{"compound": "Ruddlesden-Popper Sr3Cr2O7", "system": "double counting: following, bands: pbesol, kelvin: 600", "method": "PBEsol+DMFT at 600 K, paramagnetic", "paramagnetic DMFT band gap [eV]": 0.0, "DFT+DMFT mass enhancement factor": 3.35, "DMFT electronic specific heat coefficient per formula unit [mJ/(mol K²)]": 105.3, "DMFT local moment m_loc on long timescales [Bohr magnetons]": 1.77, "instantaneous on-site magnetic moment m_inst (DMFT) [Bohr magnetons]": 2.3}
{"compound": "Mg3MoN4(101) surface", "space_group": "Fmm2, orthorhombic", "method": "DFT (r2SCAN)", "remark": "may be polar", "surface energy σ [J/m²]": 1.19}
{"compound": "Sr2CoGaO5", "space_group": "Cc, monoclinic", "method": "r2SCAN+U", "E_form [eV per atom]": -2.39}
{"compound": "Cr2Ga2C", "space_group": "P63/mmc", "method": "DFT (r2SCAN)", "K_0 [GPa]": 138}
{"compound": "Na2UO4", "space_group": "Fd-3m, cubic", "method": "r2SCANh", "calculated bandgap [eV]": 2.39}
{"compound": "NiMoCl6", "space_group": "R-3, rhombohedral", "system": "double counting: following, kelvin: 600", "method": "PBEsol+DMFT at 600 K, paramagnetic", "paramagnetic bandgap E_g calculated with DMFT [eV]": 0.0, "largest long-lived local moment along one axis in paramagnetic DMFT [Bohr magnetons]": 1.90, "max. local √⟨m_z²⟩ (DMFT) [Bohr magnetons]": 2.34}
{"compound": "Sc2Fe(110) surface", "space_group": "P-1, triclinic", "method": "DFT (r2SCAN)", "surface energy σ [J/m²]": 1.33}
{"compound": "Zn2FeScO5", "space_group": "P3m1", "method": "r2SCAN+U", "E_form [eV per atom]": -2.31}